DFT results

A random alloy of HgS0.881Te0.119 (P3221) was studied in r²SCAN+rVV10, where its enthalpy of formation equals -0.22 eV per atom.
Within r²SCAN, a random solid solution of Fe0.733Nb0.267B (Cmcm, #63) is found to have an enthalpy of formation of -0.31 eV per atom.
Within r²SCAN, a random solid solution of LaIn0.5Sc0.5O3 (Pnma, #62) is found to have an enthalpy of formation of -3.31 eV per atom.
A random alloy of GeTe0.867Se0.133 (R3m) was studied in r²SCAN+rVV10, where its enthalpy of formation equals -0.06 eV per atom.
Within r²SCAN+rVV10, MoNb2S6 (C2/m, #12) is found to have an enthalpy of formation of -1.05 eV per atom.
Within r²SCAN+rVV10, a random solid solution of Ba2.25Sr0.75GeO (Pnma, #62) is found to have an enthalpy of formation of -1.57 eV per atom.
A random solid solution of Sr0.933Ag0.067O (Fm-3m, #225) was studied in r²SCAN, where its enthalpy of formation equals -2.77 eV per atom.
Within r²SCAN, SnGdO (P4/nmm, #129) is found to have an enthalpy of formation of -2.31 eV per atom.
A random solid solution of InAs0.111Sb0.889 (F-43m, #216) was studied in r²SCAN+rVV10, where its enthalpy of formation equals -0.21 eV per atom.
Within r²SCAN+rVV10, IrCoCa2 (R3m, #160) is found to have an enthalpy of formation of -0.17 eV per atom.
Within r²SCAN+U, a random solid solution of Zn0.5Ni0.5Cr2O4 (Fd-3m, #227) is found to have an enthalpy of formation of -2.14 eV per atom.
Within r²SCAN, tetragonal double perovskite GaSr2SbO6 is found to have an enthalpy of formation of -2.47 eV per atom.
A random solid solution of Y2Mo0.75Ti1.25O7 (I41/a, #88) was studied in r²SCAN+U, where its enthalpy of formation equals -3.40 eV per atom.
thortveitite-type Sc2Ge2O7 (C2/m) was studied in r²SCAN, where its enthalpy of formation equals -2.76 eV per atom.
A random solid solution of Fe2.25Cu0.75Sn (P63/mmc, #194) was studied in r²SCAN, where its enthalpy of formation equals 0.10 eV per atom.
A random solid solution of Ni2Ge0.75Fe0.25O4 (Fd-3m, #227) was studied in r²SCAN+U, where its enthalpy of formation equals -1.52 eV per atom.
CrP (Pnma, #62) was studied in r²SCAN, where its enthalpy of formation equals -0.57 eV per atom. Experiment gives it a formation enthalpy of -106.7 kJ/mol, or -0.5529 eV/atom (298 K).
Within r²SCAN, a random solid solution of Zn0.933Ru0.067Se (F-43m, #216) (remark: Its Ru was calculated without spin, though such an ion may have a moment. In our three tests the state with spin was the lower, so these values may be a wrong state's) is found to have an enthalpy of formation of -0.74 eV per atom.
A random solid solution of V2O4.875Te0.125 (Pmmn, #59) was studied in r²SCAN+rVV10 (remark: The cell didn't keep the structure that is given, since its atoms moved up to 2.7 Å from their sites, so its values are those of a distorted form), where its enthalpy of formation equals -2.44 eV per atom.
A random solid solution of InGaO3 (R-3c, #167) was studied in r²SCAN, where its enthalpy of formation equals -1.90 eV per atom.
Within r²SCAN+rVV10, a random solid solution of ZnTe0.756S0.244 (F-43m, #216) is found to have an enthalpy of formation of -0.61 eV per atom.
Within r²SCAN, a random solid solution of Al0.625Ti0.375N (P63mc, #186) is found to have an enthalpy of formation of -1.48 eV per atom.
La2SiO5 (P21/c, #14) was studied in r²SCAN, where its enthalpy of formation equals -3.60 eV per atom.
Within r²SCAN+U, NiRhF6 (R-3) is found to have an enthalpy of formation of -1.95 eV per atom.